Formula; Space group; Functional; Shear modulus [GPa]; Young's modulus [GPa]
In3GaBi4; P-43m; r2SCAN+rVV10; 18; 47
Cs2Se2O7; P21; DFT (r2SCAN); 7; 19
chalcopyrite CuGaSe2; I-42d; r2SCAN+rVV10; 32; 84
Na2NbSbO6; R3; DFT (r2SCAN); 41; 106
silver cadmium indium sulfide (AgCd2InS4); Cmmm; r2SCAN+rVV10; 32; 85
Ni-Cu-Cd-Zn compound NiCuCd2Zn2; P4mm; r2SCAN+rVV10; 30; 82
K3Mn5Al2Ge2O18; P1; DFT (r2SCAN); 36; 93
Ca5Bi6NiO12Cl6; Pm; DFT (r2SCAN); 20; 50
AgGa4GeSb3; P-43m; r2SCAN+D4; 31; 80
Cd5TeSe4; Imm2; r2SCAN+rVV10; 14; 39
FeTa3O6F6; P-1; DFT (r2SCAN); 46; 87
orthorhombic perovskite CaVO3; -; r2SCAN+U; 100; 255
yttrium iron oxide (YFeO3); R3m; DFT (r2SCAN); 64; 170
Ba2PtO2; I4/mmm; DFT (r2SCAN); 36; 93
silver mercury aluminum selenide (AgHg2AlSe4); I-42m; r2SCAN+rVV10; 14; 39
rubidium chromium oxide (RbCr8O16); P4/n; DFT (r2SCAN); 64; 168
Na3PbTi2(CN2)6; P-31m; DFT (r2SCAN); 25; 67
KTl8ScTe6; I4/m; r2SCAN+rVV10; 14.4; 35.8
Hf-Ta-Mo-Fe compound HfTaMoFe6; I41md; DFT (r2SCAN); 103; 259
strontium iron silicide (SrFeSi); P-6m2; DFT (r2SCAN); 29; 74
rubidium platinum chromium selenide (Rb2PtCr2Se4); Fmmm; r2SCAN+rVV10; 11; 30
nickel aluminum silicide (Ni2Al3Si); P4/nmm; DFT (r2SCAN); 56; 147
B31 MnP; -; DFT (r2SCAN); 115; 253
CoSb2S2O4F12; P-1; r2SCAN+U+rVV10; 8; 20